Relaxed structures from a DFT study of CH3CCHCCH3 adsorbed on Al-terminated Ni2Al3(10-11)

They can include metastable forms and reference structures, such as a clean host or a free molecule. Learned potentials proposed many of the starting structures, and made any amorphous part.

A slab (Al60C5H7Ni30), relaxed in rev-vdW-DF2 with the first 50 atoms held:
102
Lattice="11.7163 0 0 -5.5533 10.3166 0 0 0 25" pbc="T T F"
Al 5.361 1.13 6
Al 1.908 3.193 6
Al -1.546 5.256 6
Al 6.716 7.32 6
Al 3.262 9.383 6
Al 2.685 0.572 6.107
Al 8.154 1.882 6.054
Al -0.769 2.635 6.107
Al 4.7 3.946 6.054
Al 7.493 4.698 6.107
Al 1.246 6.009 6.054
Al 4.039 6.762 6.107
Al -2.208 8.072 6.054
Al 0.585 8.825 6.107
Al 6.055 10.136 6.054
Ni 9.837 0.777 7.418
Ni 6.383 2.841 7.418
Ni 2.929 4.904 7.418
Ni -0.524 6.967 7.418
Ni -3.978 9.031 7.418
Ni 7.162 0.221 7.528
Ni 3.708 2.284 7.528
Ni 0.254 4.348 7.528
Ni -3.2 6.411 7.528
Ni 5.063 8.474 7.528
Al 2.598 0.427 8.839
Al -0.856 2.49 8.839
Al 7.407 4.553 8.839
Al 3.953 6.617 8.839
Al 0.499 8.68 8.839
Al 5.391 1.179 8.892
Al 8.184 1.932 8.946
Al 1.937 3.243 8.892
Al 4.73 3.995 8.946
Al -1.517 5.306 8.892
Al 1.276 6.059 8.946
Al 6.746 7.369 8.892
Al -2.178 8.122 8.946
Al 3.292 9.433 8.892
Al 6.085 10.185 8.946
Ni 7.074 0.074 10.257
Ni 3.62 2.138 10.257
Ni 0.166 4.201 10.257
Ni -3.287 6.264 10.257
Ni 4.975 8.328 10.257
Ni 0.945 1.582 10.366
Ni 9.207 3.645 10.366
Ni 5.753 5.708 10.366
Ni 2.299 7.771 10.366
Ni -1.155 9.835 10.366
Al 4.651 3.856 11.61
Al 1.182 5.912 11.608
Al 2.619 0.447 11.731
Al 8.086 1.785 11.681
Al -0.854 2.494 11.733
Al 7.421 4.576 11.672
Al 3.962 6.62 11.666
Al -2.244 8 11.659
Al 0.522 8.725 11.745
Al 5.985 10.056 11.657
Al 5.416 1.22 11.801
Al 1.957 3.271 11.76
Al -1.503 5.341 11.769
Al 6.777 7.422 11.76
Al 3.3 9.459 11.811
Ni 5.646 5.555 13.135
Ni 2.187 7.543 13.1
Ni 0.833 1.386 13.21
Ni 6.434 2.97 13.166
Ni 9.1 3.479 13.19
Ni 2.982 4.958 13.218
Ni -0.489 7.018 13.252
Ni -3.933 9.125 13.283
Ni -1.2 9.666 13.308
Ni 9.795 0.842 13.363
Al 4.573 3.708 14.367
Al 7.514 4.796 14.407
Al 1.094 5.7 14.361
Al 4.058 6.801 14.39
Al -2.382 7.786 14.431
Al 5.869 9.885 14.447
Al 2.728 0.62 14.509
Al -0.737 2.679 14.494
Al 1.921 3.156 14.463
Al -1.554 5.222 14.483
Al 6.673 7.319 14.461
Al 0.594 8.692 14.55
Al 5.379 1.189 14.573
Al 8.012 1.816 14.573
Al 3.211 9.3 14.562
C 1.782 9.143 16.145
C 6.783 1.303 16.15
H 6.354 3.413 16.631
H 2.25 7.033 16.584
C 7.101 0.07 16.761
C 6.506 2.444 17.138
C 2.056 7.984 17.112
H 5.597 2.256 17.736
H 2.941 8.173 17.744
H 7.348 2.583 17.839
H 1.194 7.806 17.778
H 7.177 0.084 17.867

A slab (Al60C5H7Ni30), relaxed in rev-vdW-DF2 with the first 50 atoms held:
102
Lattice="11.7163 0 0 -5.5533 10.3166 0 0 0 25" pbc="T T F"
Al 5.361 1.13 6
Al 1.908 3.193 6
Al -1.546 5.256 6
Al 6.716 7.32 6
Al 3.262 9.383 6
Al 2.685 0.572 6.107
Al 8.154 1.882 6.054
Al -0.769 2.635 6.107
Al 4.7 3.946 6.054
Al 7.493 4.698 6.107
Al 1.246 6.009 6.054
Al 4.039 6.762 6.107
Al -2.208 8.072 6.054
Al 0.585 8.825 6.107
Al 6.055 10.136 6.054
Ni 9.837 0.777 7.418
Ni 6.383 2.841 7.418
Ni 2.929 4.904 7.418
Ni -0.524 6.967 7.418
Ni -3.978 9.031 7.418
Ni 7.162 0.221 7.528
Ni 3.708 2.284 7.528
Ni 0.254 4.348 7.528
Ni -3.2 6.411 7.528
Ni 5.063 8.474 7.528
Al 2.598 0.427 8.839
Al -0.856 2.49 8.839
Al 7.407 4.553 8.839
Al 3.953 6.617 8.839
Al 0.499 8.68 8.839
Al 5.391 1.179 8.892
Al 8.184 1.932 8.946
Al 1.937 3.243 8.892
Al 4.73 3.995 8.946
Al -1.517 5.306 8.892
Al 1.276 6.059 8.946
Al 6.746 7.369 8.892
Al -2.178 8.122 8.946
Al 3.292 9.433 8.892
Al 6.085 10.185 8.946
Ni 7.074 0.074 10.257
Ni 3.62 2.138 10.257
Ni 0.166 4.201 10.257
Ni -3.287 6.264 10.257
Ni 4.975 8.328 10.257
Ni 0.945 1.582 10.366
Ni 9.207 3.645 10.366
Ni 5.753 5.708 10.366
Ni 2.299 7.771 10.366
Ni -1.155 9.835 10.366
Al 8.125 1.805 11.614
Al 4.659 3.872 11.629
Al 5.444 1.223 11.744
Al -0.84 2.547 11.746
Al 7.431 4.571 11.697
Al 1.2 5.91 11.661
Al 3.974 6.655 11.741
Al -2.265 8.014 11.655
Al 0.491 8.692 11.711
Al 3.295 9.479 11.721
Al 5.992 10.029 11.68
Al 2.635 0.461 11.752
Al 1.974 3.268 11.802
Al -1.505 5.364 11.773
Al 6.782 7.412 11.781
Ni 9.872 0.823 13.143
Ni 0.841 1.435 13.061
Ni 6.484 2.944 13.222
Ni 5.656 5.548 13.186
Ni 2.189 7.582 13.19
Ni 9.103 3.427 13.267
Ni 2.976 4.957 13.287
Ni -0.478 7.051 13.288
Ni -3.974 9.161 13.339
Ni -1.291 9.638 13.281
Al 7.965 1.487 14.338
Al 5.322 1.156 14.413
Al 4.583 3.677 14.365
Al 7.581 4.88 14.418
Al -2.46 7.698 14.393
Al 0.692 8.96 14.434
Al 3.41 9.287 14.379
Al -1.455 5.15 14.464
Al 1.121 5.775 14.466
Al 4.008 6.708 14.545
Al 6.535 7.442 14.474
Al 2.645 0.645 14.572
Al -0.799 2.481 14.626
Al 1.841 3.169 14.575
Al 5.971 10.183 14.657
C 2.154 1.902 16.202
C -0.37 1.287 16.252
H 9.322 0.66 16.823
C 0.946 1.392 16.767
H 4.2 2.427 16.806
C 10.275 0.966 17.29
C 3.226 2.172 17.257
H 1.057 1.036 17.812
H 3.398 1.3 17.914
H 10.054 1.847 17.916
H 2.939 3.02 17.903
H 10.576 0.146 17.966
